1H-TaS2 monolayer, free-standing, with one top-side S point vacancy and one Y atom (adatom site after deposition from below) was studied in rev-vdW-DF2 (remark: the same calculation in r2SCAN+rVV10 missed its lab check), where its z (mid-plane of the sheet = 0) equals -2.92 Å.
The reaction O-H* + MoOCl4 → O-MoOCl3* + HCl on OH-terminated 4H-SiC(0001) (one OH per surface Si atom) (A = 0.98 nm², P = 10 Pa) was studied in transition-state theory on r²SCAN+rVV10 (remark: this method missed its lab check on sticking probabilities; a higher saddle may lie on the way; on the hexagonally stacked one of this polytype's two terraces), where its log10(k_rev/s⁻¹) at 250 °C equals 9.8 and its log10 of the reaction probability per impingement at T = 250 °C equals -10.9.
Within RPBE//rev-vdW-DF2, bond cleavage in CH3OH* yielding CH2OH* + H* on ε-TaN(10-11) terminated by N atoms is found to have a forward activation barrier from the adsorbed reactant of 0.99 eV and a transition-state level on the energy profile, with the gas-phase reactant as zero of 0.13 eV.
Within B3LYP-D4/C-PCM, the intermediate in the aqueous oxidation of the Si-Ge bond of Si(OSiH3)2(GeH3)-GeH3 (a cluster model of SiGe under its native oxide) by H2O2 (3 further explicit waters, etchant at 1 mol/L, multistep oxidation; at this point: adduct) is found to have a distance between the central Si and the leaving Ge of 2.412 Å.
Within PBEsol + non-self-consistent spin-orbit coupling on rescaled r²SCAN geometries, a free-standing 0.79 nm diameter [0001] nanowire of Pd2Si [P-62m] (12 atoms per repeat, as Pd8Si4) is found to have a density of states at the Fermi level of 0.463 states/(eV atom).
Within r²SCAN+rVV10, one Al atom on free-standing pristine monolayer 1H-WSe2, at 6% biaxial tension (at the energy maximum along the penetration reaction coordinate) is found to have an energy penalty for distorting the sheet of 1.75 eV.
An O atom (bonded to 2 In and 2 Zn at 1.92 to 2.24 Å) in indium zinc oxide (amorphous, 1 In per 3 Zn) (pristine structure from quench run 2) was studied in LAK on r²SCAN geometries (remark: such values missed their lab check; a learned potential made the glass), where its C_Q (e²qQ/h) of ¹⁷O equals 1.88 MHz.
missing O atom with N added, near the boundary of amorphous HfO2 on amorphous InGa3Zn2O8 (at a depth of 0.2 Å in amorphous HfO2 from interface 1) was studied in HISS (remark: one site in one model; includes a wider rearrangement of the stack; a lower structure may be missing; the passivant doesn't stay bonded at the defect; not checked against measurements), where its energy gain on capture of a free N atom (positive if bound), Fermi level at the a-InGa3Zn2O8 valence band maximum equals 8.34 eV and its E_bind of N (isolated-atom reference, positive = stable against loss of the atom), EF at mid-gap of amorphous InGa3Zn2O8 equals 4.53 eV.
An O atom (bonded to 1 In and 2 Ga at 1.87 to 2.13 Å) in a-InGaZnO4 cooled at a rate of 270 × 10¹² K/s (pristine structure from quench run 3) was studied in r²SCAN with semicore states (remark: such values missed their lab check; a learned potential made the glass), where its C_Q (e²qQ/h) of ¹⁷O equals 3.86 MHz.
Within r²SCAN + T-matrix and Boltzmann transport, F at an interstitial site in Si (q = -1, n_def = 1 × 10²⁰ cm⁻³, no scattering by free carriers) (remark: this method missed its lab check on dopants that give free carriers) is found to have a 200 K lattice thermal conductivity of 167 W/(m·K), a 400 K lattice thermal conductivity of 78.3 W/(m·K) and a 600 K lattice thermal conductivity of 52.1 W/(m·K).
the reaction CH3F* → CH3* + F* on Si-terminated Mo3Si(110) was studied in r²SCAN+rVV10//rev-vdW-DF2 (remark: not checked against measurements), where its reaction energy with each species adsorbed separately equals -1.87 eV.
Within rev-vdW-DF2, NH2 on the (111) surface of iridium precovered with 7.8 NH species per nm² (cell cross-section 1.03 nm^2) (remark: this method missed its lab check on clean surfaces) is found to have a ΔE_form (ref. NH3(g) and H2(g)) of 0.19 eV and a ΔΔE_ads vs. clean surface (positive = weaker binding) of 0.69 eV.
Within TASK on r²SCAN+rVV10 geometries, a shorted capacitor of polar (Pca21) HfO2 (001) between Ta(110) electrodes (8 cation planes thick, bcc Ta strained to fit the film, abrupt single-domain model, polarization counted from cubic fluorite) (remark: the same calculation in HSE06 missed its lab check) is found to have an EC − EF at the interface that the polarisation points away from of 1.84 eV, an EC − EF at the interface that the polarisation points towards of 2.35 eV, a Φp (P pointing away from the interface) of 4.03 eV and a depth of the valence-band maximum below the electrode Fermi level (P toward the interface) of 3.52 eV.
Ti_ads on the S surface of free-standing monolayer 2H-MoSSe (Janus) was studied in DFT-HSE06 (remark: not checked against measurements), where its charge-neutral formation energy, hcp Ti reference equals 1.61 eV.
Within DFT-r2SCAN, the 6 Zn atoms in amorphous phase of In-Ga-Zn-O with 10:1:1 cation stoichiometry (pristine structure from quench run 2) (remark: not checked against measurements; a learned potential made the glass) is found to have an average initial-state Zn 1s binding energy shift of the 4 atoms coordinated by 4 O, relative to the average over all Zn atoms of 0.10 eV.
Within RPBE//rev-vdW-DF2, the decomposition CH3O* → CH3* + O* over Si-terminated IrSi(011), indexed with b < a < c (remark: not checked against measurements) is found to have a reaction energy with each species adsorbed separately of 0.18 eV.